First-principles data

Q: What does optB88-vdW//rev-vdW-DF2 give for the Ru(CH₂CHCH₂)(CH₂CHCH)/Ru(0001) adsorption system (remark: the same calculation in rev-vdW-DF2 missed its lab check)?
A: The formation energy referenced to solid Ru and gas-phase CH₄ and H₂ is 4.92 eV.

Task: estimate the r²SCAN+rVV10 result for the etch step (*O)3SiF + CH3F(g) → (*O)2SiF2 + *OCH3 (CH3F breaking the Si-O back bond) on α-cristobalite SiO₂(101) surface with 4.9 single silanols/nm² (1.63 nm² cell) (remark: this method missed its lab check on barriers).
Answer: intrinsic activation barrier (referenced to the adsorbed reactants) 2.74 eV, transition-state energy relative to the separated reactants 2.28 eV and reverse barrier 2.15 eV